Compound  Space group  Case  Method  Remark  Result
monoclinic zirconium oxide  -  Ta replacing Zr neighboring a Zr-site vacancy  r2SCAN meta-GGA  the host may rearrange around Ta_Zr–v_Zr(+1); the host may rearrange around v_Zr(0); v_Zr can rearrange into a lower defect  pairing energy (positive if bound) for Ta(Zr)^+ + V(Zr)^0 -> (Ta(Zr)-V(Zr))^+ 0.23 eV
zinc manganese hafnium sulfide ZnMnHfS4  Imma  (101) face, top layer a half-occupied layer of Mn, then Zn  r2SCAN meta-GGA  -  directionally averaged tensile surface stress -0.3 N/m
magnesium palladium oxide Mg2PdO4  Cmmm  (010) face, top layer O, then 2 Mg, from the bulk band edges  HSE06 hybrid DFT  -  E_vac − E_VBM 6.78 eV
BiCdS2Br  C2/m  In replacing Cd, Wyckoff site 2a, x = 0, y = 0, z = 0  r²SCAN with HSE06 band edges  -  number of unpaired electrons in the +1 charge state 0.00; number of unpaired electrons in the 0 charge state 1
potassium heptafluoroprotactinate(V) (K2PaF7)  C2/c  (20-1) face, top layer a half-occupied layer of F, then F, from the bulk band edges  HSE06 hybrid DFT  -  E_vac − E_VBM 9.80 eV
gallium monophosphide (GaP)  F-43m  As–vacancy pair moving on the P sublattice, zinc-blende, 1- charge state  HSE06 hybrid DFT  -  Em (3D) 2.59 eV; highest saddle-point energy for solute jumps 2.37 eV
europium germanide Eu2Ge  Pnma  (001) face, top layer Eu, then Ge  r2SCAN meta-GGA  -  specific surface energy 0.69 J/m2
In3AsP2  Cc  Si on P's site, site 4a at 0.38 0.25 0.63, in the growth that favours it most  r²SCAN+rVV10 with HSE06 band edges  -  defect formation energy with EF halfway between the VBM and CBM 0.91 eV
Ta2O5  Cm  Mo on Ta's site, site 2a at 0.48 0 0.45, in the growth that favours it most  r²SCAN with HSE06 band edges  further charges may be stable  formation energy E_f of the defect with charge +1 for a Fermi level at the top of the valence band 0.04 eV; formation energy E_f of the defect with charge 0 for a Fermi level at the top of the valence band 3.10 eV; formation energy E_f of the defect with charge -1 for a Fermi level at the top of the valence band 6.64 eV; formation energy E_f of the defect with charge -2 for a Fermi level at the top of the valence band 10.16 eV; formation energy E_f of the defect with charge -3 for a Fermi level at the top of the valence band 14.22 eV
tantalum niobium boride TaNb2B6  P6/mmm  (10-10) face, top layer a half-occupied layer of TaNb2, then 3 B  r2SCAN meta-GGA  -  directionally averaged tensile surface stress 3.3 N/m
rubidium gold oxide Rb7Au5O2  Immm  (101) face, top layer a half-occupied layer of Rb, then Au  r2SCAN meta-GGA  -  shift of the outer Rb atoms toward the vacuum, relative to the slab midplane -0.30 angstrom
Sc2Se2S  C2/m  S-on-Se antisite, optimal growth conditions for forming the defect  r²SCAN with HSE06 band edges  -  formation energy E_f of the defect with charge 0 for a Fermi level at the top of the valence band 0.06 eV
gallia (Ga2O3)  C2/m  Fe hopping between interstitial positions, β-phase, 2+ charge state, unpaired electrons: 4  HSE06 hybrid DFT  -  migration barrier along [0 1 0] 0.40 eV
barium copper fluoride BaCuF4  Cmc21  (010) face, top layer F, then F and Ba, from the bulk band edges  HSE06 hybrid DFT  -  E_vac − E_CBM 3.62 eV
wurtzite-stannite Cu2MgSiS4 (120) surface  -  top layer CuS, then Mg, S and S, from the bulk band edges  r2SCAN meta-GGA  -  E_vac − E_VBM 5.05 eV
U-Rh-In compound URhIn  P-62m  (10-10) face, top layer a half-occupied layer of URhIn, then In  r2SCAN meta-GGA  -  vacuum work function 3.43 eV